Q: What does r²SCAN give for Ta<sub>2</sub>NbMo<sub>8</sub> intermetallic (C2/m)?
A: The plasma energy is 6.52 eV, the root mean square (RMS) electron velocity on the Fermi surface is 7.38 ×10⁵ m/s, the ρ<sub>0λ</sub> product is 9.14 ×10⁻¹⁶ Ω m², the ω<sub>p</sub>,min is 6.02 eV, the largest principal plasma frequency is 6.85 eV and the best-axis ρλ is 8.56 ×10⁻¹⁶ Ω m².

Q: What does r²SCAN give for Ti<sub>3</sub>Ir<sub>4</sub>Zn intermetallic (Pmma)?
A: The plasma energy is 3.56 eV, the root mean square (RMS) electron velocity on the Fermi surface is 3.05 ×10⁵ m/s, the ρ<sub>0λ</sub> product is 12.7 ×10⁻¹⁶ Ω m², the ω<sub>p</sub>,min is 1.94 eV, the largest principal plasma frequency is 4.16 eV and the best-axis ρλ is 9.54 ×10⁻¹⁶ Ω m².

Task: estimate the r²SCAN result for La<sub>2</sub>Ni<sub>4</sub>PdP<sub>3</sub> (lanthanum nickel palladium phosphide) (P-4m2).
Answer: plasma energy 3.15 eV, root mean square (RMS) electron velocity on the Fermi surface 3.02 ×10⁵ m/s, ρ<sub>0λ</sub> product 16.2 ×10⁻¹⁶ Ω m², ω<sub>p</sub>,min 1.80 eV, largest principal plasma frequency 3.64 eV and best-axis ρλ 12.4 ×10⁻¹⁶ Ω m²

Q: What does r²SCAN give for Ti<sub>12</sub>TaSn<sub>3</sub> intermetallic (Pmmm)?
A: The plasma energy is 2.01 eV, the root mean square (RMS) electron velocity on the Fermi surface is 1.71 ×10⁵ m/s, the ρ<sub>0λ</sub> product is 23.1 ×10⁻¹⁶ Ω m², the ω<sub>p</sub>,min is 1.65 eV, the largest principal plasma frequency is 2.37 eV and the best-axis ρλ is 17.6 ×10⁻¹⁶ Ω m².